Simulation summary

Q: What does DD-r²SCAN give for B_Si-Pt_Si in elemental silicon-I (minimum-energy configuration at every charge state)?
A: The E(0/-) - E_VBM is 0.73 eV, the pressure coefficient of ε(0/-1) − E_V is -8 meV/GPa and the pressure coefficient of the (0/-1) transition level relative to the conduction band, as depth below the CBM is -9 meV/GPa.

Q: What does HISS give for In on Zn's site next to a vacancy of O in wurtzite ZnO [P63mc] (net spin 0 μB at charge +3 and 1 μB at charge +2, in a metastable form at charge +3) (remark: one charge is never the lowest (negative U); the pair isn't bound at some charges; one vibration describes it poorly; such barriers missed their lab check, and real ones can be far lower)?
A: The non-radiative electron-capture barrier by Marcus theory, starting from charge state +3 is 0.21 eV, the ΔE_b for hole capture, q = +2 (classical, from potential energy curves along the configuration coordinate) is 0.01 eV and the Marcus activation energy for hole capture by the defect in charge state +2 is 0.02 eV.

Task: estimate the LAK on r²SCAN geometries result for an O atom (bonded to 2 In and 1 Ga at 1.86 to 2.11 Å) in amorphous ternary oxide containing indium and gallium in a mole ratio of 1 to 1 (quenched structure 8, no defects) (remark: such values missed their lab check; a learned potential made the glass).
Answer: NQCC C_Q for ¹⁷O 4.48 MHz

Task: estimate the HSE06 ΔSCF on r²SCAN+rVV10 geometries result for a C atom (in a molecule with no bond to the surface; bonded to 2 H, O and C) of intact adsorbed EtOH on amorphous Si3N4 surface with 4.3 NH2 and 4.3 NH groups per nm² (θ = 0.86 nm⁻²) (remark: not checked against measurements; one small patch, and a learned potential made the glass; the surface is metastable, as it has a lower form).
Answer: C 1s BE shift vs. the C bonded to C, O and 2 H in ethanol vapour -1.50 eV

Task: estimate the HSE06 ΔSCF on r²SCAN+rVV10 geometries result for an F atom (bonded to Ta; accepting an H bond from O; one of 4 alike) of intact adsorbed TaF5 on (101)-oriented α-cristobalite SiO2 with surface concentrations of 2.4 × 10¹⁴ OSi(CH3)3/cm² and 2.4 × 10¹⁴ OH/cm² (θ = 0.61 nm⁻²) (remark: its lab check passed, but had no case like this; one of several forms of this termination).
Answer: F 1s binding energy (referenced to the vacuum level of the adsorbate-free surface, calibrated to one measured line) 690.61 eV

Task: estimate the binary-encounter-Bethe (BEB) theory on G0W0 levels//ωB97X-D3(BJ) result for gaseous GeO2 (name: germanium dioxide) (remark: not checked against measurements).
Answer: total cross section for ionization by electron impact at 200 eV 5.06 Å², total cross section for ionization by electron impact at 500 eV 3.09 Å² and total cross section for ionization by electron impact at 1000 eV 1.90 Å²

Task: estimate the PBE0-D3(BJ) on r²SCAN+rVV10 geometries result for the reaction Si-C + H2S → Si-SH + H-C of one molecule with one Si-C bond in hydrogenated a-SiC containing 42 atom % H (Si40C44H60 supercell) (at one 1.89 Å Si–C bond chosen for a low-energy product, with the attacked Si bonded to 4 C and the leaving C bonded to 1 H and 3 Si at 84°, 113° and 116° to the bond) (remark: not checked against measurements; the glass is a bond-switching model).
Answer: E(pre-reaction complex) − E(empty glass) − E(free molecule) 0.00 eV

Task: estimate the r²SCAN + T-matrix and Boltzmann transport result for the F_i defect in zinc blende Ge0.5Si0.5 (ordered approximant, net defect charge +1 e, 1×10²⁶ defects/m³, e-ph scattering omitted) (remark: this method missed its lab check on dopants that give free carriers; the real, disordered material conducts heat much less well; rough, as an atom is too loosely held to be harmonic; its structure depends on the supercell's size).
Answer: κ_lat(200 K) 79.7 W m⁻¹ K⁻¹, κ_lat(400 K) 50.6 W m⁻¹ K⁻¹ and κ_lat(600 K) 37.9 W m⁻¹ K⁻¹

Task: estimate the DFT-r2SCAN result for Cl on S's site next to Ti on Mo's site in 2H-MoS2 [P63/mmc] (2H polytype, at the measured lattice, charge -1, atom: Ti with 5 S at 2.39 to 2.40 Å and 1 Cl at 2.47 Å, part of the defect).
Answer: QTAIM atomic charge of Ti in the ground state 1.60 e

Q: What does PBE0-D3(BJ)//ωB97X-D3(BJ) give for the reactant complex of the gas-phase protolysis Al(C2H5)2(OH) + H2O → Al(C2H5)(OH)2 + C2H6 (singlet) (remark: not checked against measurements)?
A: The relative enthalpy at 298 K (vs. separated reactants) is -71.7 kJ/mol.

Task: estimate the HSE06 ΔSCF on r²SCAN geometries result for La on Zr's site next to Sc on Hf's site in HfZrO4 [Pc] (polar orthorhombic phase, Hf and Zr in alternate (001) planes, charge 0, atom: Zr with 8 O at 2.00 to 2.47 Å, 3.7 Å from the defect) (remark: such values missed their lab check, which had only other elements).
Answer: binding-energy shift of the Zr 3d photoemission peak from its position in the defect-free material 0.20 eV

Task: estimate the r²SCAN ΔSCF on r²SCAN+rVV10 geometries result for a Hf atom (bonded to 4 N, and to Si and Ni of the surface) of intact adsorbed Hf(NMe2)4 on bare NiSi(010), in the setting Pnma, whose b is the shortest axis (coverage 0.44 per nm²) (remark: its lab check passed, but had no case like this; the thin slab distorts; the surface is metastable, as it has a lower form; partly dissociated, with a bond stretched by over 18%; its calibration, in a metal, may not carry over; less sure for a transition metal in a compound).
Answer: Hf 4f7/2 core-level binding energy relative to E_F (calibrated against one experimental peak) 15.91 eV

Q: What does HSE06 on r²SCAN geometries give for an O atom (bonded to 2 In and 1 Ga; 3.26 Å from the defect) at an O vacancy (charge +2; the missing O was bonded to 3 In; nearest metals In at 2.2 Å, In at 2.5 Å, In at 3.1 Å, Ga at 3.5 Å and In at 3.5 Å) in amorphous In-Ga-Zn oxide (In:Ga:Zn = 3:1:1) (remark: such values missed their lab check; a learned potential made the glass)?
A: The NQCC C_Q for ¹⁷O is 4.70 MHz.

Task: estimate the r²SCAN+rVV10 result for the band of the wag of CH2 bonded to C and Ir (mixed with the rock of CH3 bonded to C; one mode per cell) at the reacting site before the step Et* + H* → C2H6 (earlier: C2H6 dissociates at a bond to H) on pristine Ir(111) (lateral cell size 1.0 nm²).
Answer: weight of the assigned motion in the band 63 %

Task: estimate the r²SCAN ΔSCF result for an O atom (neighbours Ga at 1.86 Å (which has 4 O), Zn at 1.91 Å (4 O), Zn at 2.00 Å (4 O), Zn at 2.14 Å (5 O); 3.31 Å from the defect) at an O vacancy with one H 3.7 Å away (charge -1; as H on metal; the missing O was bonded to 1 Ga and 3 Zn; the metals nearest to the vacant site are Ga at 1.3 Å, Ga at 1.7 Å, Zn at 2.3 Å, Zn at 3.3 Å and Zn at 3.4 Å) in amorphous phase of In-Ga-Zn-O with 1:3:6 cation stoichiometry (remark: not checked against measurements; a learned potential made the glass; metals trap two of the electrons, and in HSE06 such forms are almost never as stable as charge +1; without the cell's charged background, about 0.2 eV higher per unit of positive charge).
Answer: XPS chemical shift ΔE_b of the O 1s level relative to its mean in the defect-free film 0.00 eV

Task: estimate the DFT-r2SCAN result for B_Ga-In_Ga in wurtzite gallium mononitride [No. 186] (charge +1, C1 symmetry, local vibrational mode: the 6th highest of 9, mostly of atoms other than the defect's B, in a phonon gap).
Answer: mode kinetic energy fraction on N at 1.51 Å from the defect's B 0.48, mode kinetic energy fraction on N at 1.55 Å from the defect's B 0.19 and mode kinetic energy fraction on N at 1.52 Å from the defect's B 0.18